First-principles data

Formula	Symmetry	Case	Theory	Remark	Result
4H-silicon carbide	-	pair made of substitutional Sc on the Si site and O at an interstitial site, 4H polytype, charge +1, spin 1, on the quasi-cubic site of Si, about C1 symmetry, nucleus: Sc with 1 O at 2.03 Å and 5 C at 2.08 to 2.63 Å, part of the defect, 2.48 Å from the atom with the most spin	PBEsol on HSE06 geometries	the ground state is unsure	net spin on the atom (in its Voronoi cell) 0.169 electrons
amorphous indium-gallium oxide (3:1 In:Ga)	-	In atom (bonded to 6 O; 2.97 Å from the defect) at interstitial H (charge -1; as H on metal; nearest metals In at 1.8 Å, In at 1.9 Å, In at 3.0 Å, In at 3.1 Å and In at 3.1 Å)	HSE06 on r2SCAN geometries	such values missed their lab check, which had only other elements; a learned potential made the glass; usually not the lowest form at this charge	quadrupole coupling C_Q of ¹¹⁵In 218 MHz
inward diffusion of P at the stepped Ir(211) surface	-	1.4 P atoms/nm², from its most stable site on the surface to that up to 2.15 Å deep	rev-vdW-DF2 + harmonic transition-state theory	not checked against measurements; the saddle leads to a state with a displaced host atom	log10 of the rate constant in s⁻¹ (200 °C) -18.2; log10 of the rate constant in s⁻¹ (300 °C) -12.8; log10 of the rate constant in s⁻¹ (400 °C) -9.1
amorphous InGaZnO_x (In/Ga/Zn molar ratio 5/1/6)	-	O atom (bonded to 4 In; 3.01 Å from the defect) at interstitial H (charge -1; as a hydroxyl; nearest metals In at 2.6 Å, In at 2.6 Å, In at 2.6 Å, Ga at 2.7 Å and Zn at 2.9 Å)	HSE06 on r2SCAN geometries	such values missed their lab check; a learned potential made the glass; it may ionize in a larger cell; metals trap two of the electrons, and in HSE06 such forms are almost never as stable as charge +1; includes a lasting rearrangement of the glass	quadrupole coupling C_Q of ¹⁷O 3.14 MHz
hydroxylated m-HfO2(-111) with 2.3 terminal and 2.3 bridging OH groups per nm²	-	band of the Hf-O stretch of O bonded to three Hf and Mo (mixed with the Hf-O stretch of O bonded to Hf and Mo; Mo-O stretch of O bonded to three Hf and Mo; one mode per cell) at the reacting site before the step O-H* + O-MoO2Cl* → (O)2MoO2* + HCl (earlier: MoO2Cl2 binds at O-H and loses Cl as HCl), in-plane cell area of 1.3 nm²	rev-vdW-DF2	such values missed their lab check in r2SCAN+rVV10; other bonds also changed, which the equation doesn't show; less sure, as it couples to atoms that were held	harmonic wavenumber 522 cm-1
elementary step CH3OH* + O* ⟶ CH3O* + OH* on O-precovered Ru(10-15) at 8.9 O per nm²	-	in-plane cell area 1.35 nm²	harmonic transition-state theory on optB88-vdW//rev-vdW-DF2	the same calculation in rev-vdW-DF2 missed its lab check on clean surfaces' barriers; the layer rearranges into a higher form than its reference, and a lower one may exist; the search may have missed a lower arrangement of the layer	log10 of the backward rate constant in s⁻¹ (300 °C, per site at unit coverages) 10.1
HfSiO4	I41/amd	Gd on Si's site	hybrid DFT (HSE06)	-	distance from the Gd atom to its nearest neighbour, O (charge 0) 2.04 Å; displacement of the Gd atom from the lattice site (charge 0) 0.61 Å; distance from the Gd atom to its nearest neighbour, O (charge -1) 2.05 Å; displacement of the Gd atom from the lattice site (charge -1) 0.53 Å
intermediate of the gas-phase protolysis PtH(CH3)(cod) + H2 → PtH2(cod) + CH4	-	singlet, whose only reacting bonds are the old Pt-C and the new Pt-H; cod: 1,5-cyclooctadiene	ωB97X-D3(BJ)	-	entropy at 298 K and 1 bar relative to the separated reactants -129.8 J/(mol K); Pt-H distance (additional bond between the two reactants) 1.56 Å; Pt-H Mayer bond order (additional bond between the two reactants) 0.84; total Hirshfeld charge on the first reactant's atoms 0.15 e
ZrSiO4	I41/amd	La on Zr's site next to La on Zr's site, charge -1, spin 1/2, about Cs symmetry, nucleus: O with 1 Si at 1.61 Å, 1 Zr at 2.09 Å and 1 La at 2.49 Å, 4.53 Å from the atom with the most spin	r2SCAN on HSE06 geometries	-	quadrupole coupling eQVzz/h of ¹⁷O -2.85 MHz; net spin on the atom (in its Voronoi cell) 0.069 electrons
short-circuited Mo(110)/wurtzite Al0.67Sc0.33N(0001)/Mo(110) capacitor	-	8 cation planes thick, ordered alloy with zigzag chains of the rarer cation, bcc Mo strained to fit the film, abrupt single-domain model, with 1/3 H added for each outermost cation at its top interface, polarized toward the top interface	PBEsol with a finer k-mesh on r2SCAN+rVV10 geometries	not checked against measurements; includes any change in the interface's reconstruction	energy change from the stoichiometric interface (relative to H2 at 0 K, uncorrected) -0.65 eV per H added
cassiterite (tin dioxide)	-	pair made of substitutional Al on the Sn site and substitutional Ta on the Sn site, charge +1, spin 1/2, about Cs symmetry, nucleus: Ta with 6 O at 1.92 to 2.06 Å, part of the defect, 4.7 Å from the atom with the most spin	hybrid DFT (HSE06)	transition-metal guests' couplings missed their lab check; the isotropic part lacks core polarization; in a test radical the isotropic part was over 25% off the all-electron value	axial ¹⁸¹Ta hyperfine coupling b (A∥ = a + 2b) 0.08 MHz
gaseous Cu(nacnac)(NCMe)	-	name: (acetonitrile)(N,N'-dimethyl-2,4-pentanediiminato)copper	G0W0@ωB97X-D3(BJ)//ωB97X-D3(BJ)	not checked against measurements	binding energy of occupied level 19 (counted from the highest, with levels of like energy grouped) 15.0 eV; binding energy of occupied level 20 (counted from the highest, with levels of like energy grouped) 15.5 eV; binding energy of occupied level 21 (counted from the highest, with levels of like energy grouped) 15.9 eV; binding energy of occupied level 22 (counted from the highest, with levels of like energy grouped) 15.9 eV; binding energy of occupied level 23 (counted from the highest, with levels of like energy grouped) 16.7 eV; binding energy of occupied level 24 (counted from the highest, with levels of like energy grouped) 17.3 eV
layered hexagonal Al0.75Sc0.25N (layers constrained to be planar) co-doped with 4.17% Ca on the cation sublattice and 4.17% O on the anion sublattice	-	fully relaxed Al34Sc12Ca2N46O2 supercell, one special quasi-random structure	r2SCAN+rVV10	-	mean Bader charge of Al 2.51 e; mean Bader charge of Sc 1.88 e; mean Bader charge of Ca 1.41 e; mean Bader charge of N -2.33 e; mean Bader charge of O -1.68 e
diamond cubic Si	Fd-3m	Au on Si's site next to Se on Si's site, charge -1, atom: Au with 3 Si at 2.34 Å and 1 Se at 2.73 Å, part of the defect	r2SCAN ΔSCF	such values missed their lab check, which had only other elements; the reference defect: the ground state's spin is unsure; one k-point can split like atoms by about 0.3 eV; the frozen core may make Au's shifts too large; less sure, as charge may have moved towards the hole	core-level Au 4f binding-energy shift (relative to Au on Si's site at charge -1) -0.93 eV; final-state (screening) part of the Au 4f shift (relative to Au on Si's site at charge -1) 0.15 eV
amorphous In-Ga oxide (In:Ga = 2:1)	-	O atom (bonded to 2 In and 2 Ga at 1.93 to 2.46 Å), defect-free, quenched sample 6	DFT (r2SCAN)	such values missed their lab check; a learned potential made the glass	quadrupole coupling C_Q of ¹⁷O -4.42 MHz; field-gradient asymmetry η 0.58
hydroxylated α-Al2O3(0001) (15.3 bridging OH/nm²)	-	band of the C-C stretch of CH3 bonded to C (mixed with the C-C stretch of C bonded to three C and Ru; skeletal bend at Ru bonded to six C and O; the lower in wavenumber of 2 such; one mode per cell) at the reacting site after the step Ru(dmbd)(CO)3 → Ru(dmbd)(CO)2* + CO (dmbd = 2,3-dimethylbutadiene), in-plane cell area of 1.4 nm²	DFT-PBEsol	the product may have lower forms	mean length of the stretching bonds 1.497 Å